Calculated properties

| formula | space group | method | calculated ε(lowest unoccupied) − ε(highest occupied) [eV] |
|---|---|---|---|
| As2In4PSb | #82 | r²SCAN+D4 | 0.173 |